Task: estimate the PW6B95-D3(BJ)//ωB97X-D3(BJ) result for an intermediate complex in the gas-phase oxidative addition reaction of Ru(CH2CHCH2)2 with N2H4 yielding Ru(CH2CHCH2)2(NH2)2 (S = 0, new bonds formed and old bonds not yet broken) (remark: not checked against measurements).
Answer: 298 K enthalpy referenced to the isolated reactants -83.0 kJ/mol

Q: What does rev-vdW-DF2 give for the SiH2N(CH3)2–H bond-breaking step SiH3N(CH3)2* → SiH2N(CH3)2* + H* on Si-terminated NiSi2(111) with 1.7 PF3 nm⁻² preadsorbed (surface cell area 1.15 nm²) (remark: this method missed its lab check on clean surfaces' barriers; the barrier may be too high, as the path starts above the reactants' lowest state; the saddle has no imaginary mode on a rigid slab; any barrier to entering the layer is left out)?
A: The apparent activation energy relative to the gas-phase reactant is -0.79 eV.

Task: estimate the LDA result for polar Pca2₁ HfO2 containing Sc on 12.5% of cation sites together with compensating O-site vacancies on 3.12% of O sites (film orientation (001), biaxial strain -2%, one Hf28Sc4O62 SQS, switching path: uniform, via Pbcm, oxygen through the cation planes) (remark: not checked against measurements; includes an atom's hop to another site).
Answer: polarisation switching barrier 156.0 meV per formula unit, ΔE between final and initial polarization states, E_final − E_initial, with dopants kept on their original sites 6.4 meV per formula unit and Ps along c (ΔP/2) 72.0 μC/cm²

Q: What does PW6B95-D3(BJ)//ωB97X-D3(BJ) give for the gas-phase formation of GeH3SCH3 and H2 from GeH4 and CH3SH by protonolysis (remark: the same calculation in ωB97M-V missed its lab check on activation energies)?
A: The activation enthalpy at 298 K relative to the separated reactants on the singlet surface is 205.2 kJ/mol.

Task: estimate the ωB97X-D3(BJ) result for gaseous MoCl5(NiPr2)⁺ (doublet, rearranged, cation of: pentachloro(diisopropylamido)molybdenum) (remark: the ion is at best metastable).
Answer: zero point energy (ZPE) 5.626 eV

Task: estimate the PBEsol ΔSCF on r2SCAN+rVV10 geometries result for a surface Ga atom (bonded to 5 O; 1.7 Å below the adsorbate-free surface's top heavy atom) beside reacted SiHMe3 (split into C3H9Si (on O) and H (on Ga)) on bare β-Ga2O3(010) (coverage 0.73 per nm²) (remark: its lab check passed, but had no case like this; the surface is metastable, as it has a lower form; its calibration, in a metal, may not carry over; other products may be lower).
Answer: Ga 2p3/2 binding energy (referenced to the vacuum level of the adsorbate-free surface, calibrated to one measured line) 1122.95 eV

Task: estimate the PBEsol result for Pd diffusion along the Σ7 (21-30)[0001] symmetric tilt grain boundary in hcp Ru (remark: the same calculation in r2SCAN missed its lab check).
Answer: segregation energy referenced to the solute's lowest-energy site in bulk Ru (negative values favor segregation) -0.76 eV

Q: What does rev-vdW-DF2 give for adsorbed acetylacetonate decomposing to CH3CCHC(CH3)O* + O* on an Co/Si-terminated CoSi2(110) slab (acac: acetylacetonate) (remark: not checked against measurements)?
A: The ΔEr (each adsorbed species calculated separately) is -1.22 eV.

Q: What does r2SCAN+rVV10//rev-vdW-DF2 give for the reaction TaCp2* → Ta(cyclo[CCHCHCHCH])(Cp)* + H* on N-terminated ε-TaN(10-11) (remark: the same calculation in rev-vdW-DF2 missed its lab check; the barrier may be too low, as DFT didn't follow the whole path; the barrier may be far too high, as the path may not begin at the reactant's lowest pose)?
A: The energy barrier for the surface reaction from the adsorbed initial state is 0.53 eV.

Task: estimate the r2SCAN result for a Zn atom (bonded to 4 O; 3.41 Å from the defect) at an O vacancy holding two H (charge 0; as two H on metals; the missing O was bonded to 1 In and 3 Zn; nearest metals Zn at 1.8 Å, In at 1.9 Å, Zn at 2.0 Å, Zn at 3.2 Å and Zn at 3.2 Å) in amorphous InGaZnO4 of low density (4.75 g/cm³) (remark: not checked against measurements; a learned potential made the glass; includes a lasting rearrangement of the glass; with the core hole its sign may differ).
Answer: initial-state zinc 1s core-electron binding energy minus its mean value in the film without defects 0.32 eV and Zn 1s BE shift (initial state only, same atom, defective minus pristine) 0.11 eV

Task: estimate the HSE06 result for vacancy-assisted diffusion of substitutional N on O sites in tetragonal ZrSiO4 [No. 141] (path: the lowest for long-range travel, charge -1) (remark: a rival form or path lies close; not checked against measurements).
Answer: lowest eigenvalue of the saddle-point elastic dipole tensor relative to the orientation-averaged ground state (positive for lattice expansion) 10.1 eV, ΔP2 (ΔP1 ≤ ΔP2 ≤ ΔP3), principal values of the saddle-point elastic dipole minus the orientation-averaged ground-state dipole, positive = expansive 13.4 eV and max. principal value of the migration dipole tensor, transition state minus orientational average of the ground state (> 0 for expansion) 20.5 eV

Q: What does HSE06 (relaxed in HSE06) + transition-state theory with r2SCAN prefactors give for amorphous indium zinc oxide (In:Zn = 1:5 in atomic ratio) with interstitial hydrogen (150-atom cell, configuration 2) (remark: a learned potential made the glass; the activation energy is too high, to judge by measurements)?
A: The log10 of the diffusion pre-exponential factor D0 in cm²/s, charge state +1, 100 to 400 °C is -1.0.

Task: estimate the ωB97M-V/SMD//B3LYP-D4 result for the breaking of the Si-O bond in a cluster model of SiO2, Si(OH)3-OSi(OH)2F, on reaction with OH⁻ in the aqueous phase (3 additional explicit H₂O, etchant at 1 mol L⁻¹, associative reaction path) (remark: this method missed its lab check).
Answer: Gibbs free energy of the reactant complex relative to the separated reactants at 25 °C -43.5 kJ/mol, free energy of TS1 with respect to the isolated reactants at 25 °C (Si–O formation with 2 H transfers) 24.6 kJ/mol, relative Gibbs energy of the intermediate adduct (25 °C, separated reactants taken as zero) -9.2 kJ/mol, G(TS2) − G(separated reactants) for the Si–O bond-breaking step at 25 °C 8.1 kJ/mol and Gibbs energy ΔG of the post-reactive complex relative to the reactants at infinite separation (25 °C) -25.7 kJ/mol

Task: estimate the r2SCAN result for S trapped at a vacancy of Ni in Ni3Al [Pm-3m] (S next to 8 Ni and 4 Al) (remark: run without spin, though r2SCAN would give the crystal moments; rough, from a coarse k-mesh).
Answer: trace of the relaxation volume tensor 2.2 Å3

Task: estimate the r2SCAN+rVV10 result for anatase TiO2:In,Mo (2 In and 1 Mo at Ti sites, 8-formula-unit cell) (energetically preferred among sampled configurations, mechanically free, P1 structure, axes a ≤ b of the anatase parent cell) (remark: this method missed its lab check; the cell is polar, so this may be a frozen ferroelectric's response).
Answer: proportion of the ionic dielectric response along c arising from the soft phonon 0.15

Q: What does PBEsol on HSE06 geometries give for a complex of a substitutional Mg impurity and a substitutional Be impurity in cubic C [No. 227] (Q = -1, S = 1/2, point group ~Cs)?
A: The combined contribution of all beryllium atoms to the net spin magnetisation is 0.00 electrons, the combined contribution of all carbon atoms to the net spin magnetisation is 0.94 electrons and the combined contribution of all magnesium atoms to the net spin magnetisation is 0.05 electrons.